MgHfSb (P4/nmm), (001) facet, thickness t = 14.7 Å by PET-MAD-S 1.6 (machine-learned potential) => surface energy 0.7 J m-2
Ac₄CoCl₅ (Immm), (100) facet, thickness t = 4.0 Å by DFT (r2SCAN) => surface energy 0.5 J m-2
CoPt₂ (I4₁/amd), (001) facet, thickness t = 11.4 Å by MACE-MPA-0 (machine-learned potential) => surface energy 2.4 J m-2
InGaAl₃Sb₅ (Cm), (010) facet, thickness t = 8.8 Å by BEEF-vdW (remark: doubtful: it includes the strain energy of another functional's geometry) => surface energy 0.5 J m-2